DFT results

Q: What does r2SCAN+rVV10 with HSE06 band edges give for N in an interstitial position in rhombohedral dibismuth tritelluride (in the growth that favours it most, with chemical potentials relative to the elements of -1.03 eV for N) (remark: a lower state may be missing; the defect may not keep this charge in a larger cell; not checked against measurements)?
A: The formation energy in the +4 charge state with the Fermi level at the valence band maximum is 4.43 eV and the formation energy in the +2 charge state with the Fermi level at the valence band maximum is 4.14 eV.

Q: What does r2SCAN with HSE06 band edges give for Gd replacing Si in zircon-type hafnium(IV) silicate (in the growth that favours it most, with chemical potentials relative to the elements of -8.08 eV for Gd and -7.1 eV for Si) (remark: not converged with the cell's size; the guest's 4f shell is frozen; not checked against measurements)?
A: The formation energy in the +3 charge state with the Fermi level at the valence band maximum is 3.13 eV, the formation energy in the +2 charge state with the Fermi level at the valence band maximum is 3.50 eV, the formation energy in the +1 charge state with the Fermi level at the valence band maximum is 4.63 eV, the formation energy in the -1 charge state with the Fermi level at the valence band maximum is 8.08 eV and the formation energy for E$_F$ in the middle of the band gap is 4.46 eV.

Task: estimate the r2SCAN+rVV10 with HSE06 band edges result for Sb on S's site in Ge4SeS3 in P-1 (an ordered alloy, on the 2i site with 3 Ge neighbours at a mean 2.44 Å, in the growth that favours it most, with chemical potentials relative to the elements of 0 eV for Sb and -0.6 eV for S) (remark: not checked against measurements).
Answer: formation energy in the +1 charge state with the Fermi level at the valence band maximum 1.19 eV, formation energy in the 0 charge state with the Fermi level at the valence band maximum 1.51 eV, formation energy in the -1 charge state with the Fermi level at the valence band maximum 1.77 eV and formation energy for E$_F$ in the middle of the band gap 0.97 eV

Task: estimate the r2SCAN+rVV10 with HSE06 band edges result for Sr replacing Al in Al$_4$Sb$_3$As in P$\bar{4}$3m, No. 215 (an ordered alloy, in the growth that favours it most, with chemical potentials relative to the elements of -2.3 eV for Sr and -0.42 eV for Al) (remark: not converged with the cell's size; not checked against measurements).
Answer: formation energy in the +1 charge state with the Fermi level at the valence band maximum 2.60 eV, formation energy in the 0 charge state with the Fermi level at the valence band maximum 2.56 eV, formation energy in the -1 charge state with the Fermi level at the valence band maximum 3.12 eV and formation energy for E$_F$ in the middle of the band gap 2.40 eV

Q: What does r2SCAN with HSE06 band edges give for Fe replacing Al in Ga$_3$AlP$_4$ in P$\bar{4}$3m, No. 215 (an ordered alloy, in the growth that favours it most, with chemical potentials relative to the elements of -0.09 eV for Fe and -0.69 eV for Al) (remark: not converged with the cell's size; not checked against measurements)?
A: The formation energy in the +1 charge state with the Fermi level at the valence band maximum is 1.63 eV.

Q: What does r2SCAN with HSE06 band edges give for Pt on Al's site in YAl3N4 in Cm (an ordered alloy, on the 2a site with 4 N neighbours at a mean 1.95 Å, in the growth that favours it most, with chemical potentials relative to the elements of -0.45 eV for Pt and -2.23 eV for Al) (remark: the host itself is unstable; the chemical potentials are unsure; not checked against measurements)?
A: The formation energy in the +2 charge state with the Fermi level at the valence band maximum is 2.09 eV, the formation energy in the +1 charge state with the Fermi level at the valence band maximum is 3.01 eV, the formation energy in the 0 charge state with the Fermi level at the valence band maximum is 4.26 eV, the formation energy in the -1 charge state with the Fermi level at the valence band maximum is 6.22 eV, the formation energy in the -2 charge state with the Fermi level at the valence band maximum is 8.84 eV and the formation energy in the -3 charge state with the Fermi level at the valence band maximum is 11.62 eV.

Q: What does r2SCAN with HSE06 band edges give for interstitial Fe in rutile GeO2 in P42/mnm (in the growth that favours it most, with chemical potentials relative to the elements of -0.22 eV for Fe) (remark: a lower state may be missing; an unsure finite-size correction; not checked against measurements)?
A: The formation energy in the +4 charge state with the Fermi level at the valence band maximum is -3.09 eV and the formation energy in the +3 charge state with the Fermi level at the valence band maximum is -3.01 eV.

Task: estimate the r2SCAN with HSE06 band edges result for La replacing Ga in ZnInGaO$_4$ (IGZO) in R3m, No. 160 (in the growth that favours it most, with chemical potentials relative to the elements of -7.9 eV for La and -3.76 eV for Ga) (remark: not converged with the cell's size; not checked against measurements).
Answer: formation energy in the +2 charge state with the Fermi level at the valence band maximum 2.04 eV

Q: What does r2SCAN with HSE06 band edges give for Pd in an interstitial position in rhombohedral barium metatitanate (in the growth that favours it most, with chemical potentials relative to the elements of 0 eV for Pd) (remark: a lower state may be missing; not checked against measurements)?
A: The formation energy in the +4 charge state with the Fermi level at the valence band maximum is -1.49 eV, the formation energy in the +3 charge state with the Fermi level at the valence band maximum is -0.98 eV, the formation energy in the +2 charge state with the Fermi level at the valence band maximum is -0.39 eV, the formation energy in the +1 charge state with the Fermi level at the valence band maximum is 2.63 eV, the formation energy in the 0 charge state with the Fermi level at the valence band maximum is 5.71 eV and the formation energy for E$_F$ in the middle of the band gap is 3.57 eV.

Task: estimate the r2SCAN+rVV10 with HSE06 band edges + a hydrogenic model with r2SCAN's band mass result for Li replacing Pb in clausthalite (lead monoselenide) (in the growth that favours it most, with chemical potentials relative to the elements of -2.13 eV for Li and -1.33 eV for Pb) (remark: not checked against measurements).
Answer: formation energy in the 0 charge state with the Fermi level at the valence band maximum 0.28 eV

Q: What does r2SCAN with HSE06 band edges give for Fe in an interstitial position in luzonite-type Ga$_3$AlAs$_4$ (an ordered alloy, in the growth that favours it most, with chemical potentials relative to the elements of 0 eV for Fe) (remark: a lower state may be missing; the defect may not keep this charge in a larger cell; not checked against measurements)?
A: The formation energy in the +3 charge state with the Fermi level at the valence band maximum is 1.72 eV and the formation energy in the -1 charge state with the Fermi level at the valence band maximum is 4.87 eV.

Q: What does r2SCAN with HSE06 band edges give for Pd in an interstitial position in zircon-type ZrSiO$_4$ (in the growth that favours it most, with chemical potentials relative to the elements of 0 eV for Pd) (remark: a lower state may be missing; not checked against measurements)?
A: The formation energy in the +2 charge state with the Fermi level at the valence band maximum is -0.50 eV, the formation energy in the +1 charge state with the Fermi level at the valence band maximum is 1.84 eV, the formation energy in the 0 charge state with the Fermi level at the valence band maximum is 5.25 eV, the formation energy in the -1 charge state with the Fermi level at the valence band maximum is 10.95 eV, the formation energy in the -2 charge state with the Fermi level at the valence band maximum is 15.96 eV and the formation energy in the -3 charge state with the Fermi level at the valence band maximum is 22.33 eV.